Q: What does HSE06 on r2SCAN+rVV10 geometries give for a free-standing (110) film of 4 cation layers cut from tetragonal (P42/nmc) HfO2 (indexed on a 3.6 × 3.6 × 5.2 Å cell, with 2 × (O replaced by 2 F) on each face per 26 Å² cell) (remark: not checked against measurements; the film left that phase as it relaxed, and what it became depends on the search; the bare film was held to its symmetry)?
A: The energy of the exchange reaction between the bare film and HF, evolving H₂O, per O replaced by 2 F (negative if exothermic) is -3.056 eV.

Task: estimate the r2SCAN+rVV10 result for a free-standing Hf₀.₅Zr₀.₅O₂ slab (parent phase: polar orthorhombic Pca21, orientation: (001), cation layers: 6) (polar axis c, Hf and Zr in alternate planes, 1×2 cell, with 1 × (OH⁻ added on the positive face and H⁺ added on the negative face) per 53 Å² cell) (remark: not checked against measurements; includes the effect of the field from its faces' net charge; rough, as the bare film leaves this phase).
Answer: adsorption energy ΔE_ads of H₂O on the bare slab, normalized per pair of surface charges added (negative if stabilizing) -0.999 eV

Q: What does one-shot HSE06 on r2SCAN+rVV10 orbitals and geometries give for a free-standing ZrO₂ slab (parent phase: polar orthorhombic Pca21, orientation: (001), cation layers: 4) (polar axis c, with 2 H2O taken up on each face and 1 × (H⁺ taken off on the positive face and H⁺ added on the negative face) per 27 Å² cell) (remark: not checked against measurements; rough, as the bare film leaves this phase)?
A: The energy change per cell on H₂O uptake, relative to the bare film (negative if favourable) is -4.723 eV.

Task: estimate the r2SCAN on r2SCAN+rVV10 geometries result for a free-standing wurtzite (P6_3mc) ZnO(0001) slab with 6 cation layers (2×2 cell, with 2 × (F⁻ added on the positive face and H⁺ added on the negative face) per 36 Å² cell) (remark: not checked against measurements; rough, as the bare film leaves this phase).
Answer: adsorption energy ΔE_ads of HF on the bare slab, normalized per pair of surface charges added (negative if stabilizing) -3.194 eV

Task: estimate the PBEsol on r2SCAN+rVV10 geometries result for a free-standing wurtzite (P6_3mc) AlN(0001) slab with 4 cation layers (2×2 cell, with 3 × (OH⁻ added on the positive face and H⁺ added on the negative face) per 33 Å² cell) (remark: not checked against measurements; rough, as the bare film leaves this phase).
Answer: adsorption energy ΔE_ads of H₂O on the bare slab, normalized per pair of surface charges added (negative if stabilizing) -3.313 eV

Task: estimate the LDA on r2SCAN+rVV10 geometries result for a free-standing (0001) film of 4 cation layers cut from hexagonal (P-3m1) La2O3 (indexed on a 3.9 × 3.9 × 6.1 Å cell, 2×2 cell, with 7 H2O taken up on each face per 53 Å² cell) (remark: the same calculation in r2SCAN+rVV10 missed its lab check; the film left that phase as it relaxed, and what it became depends on the search; the phase may yet survive in DFT).
Answer: E_ads per H₂O on the clean slab (negative if exothermic) -1.445 eV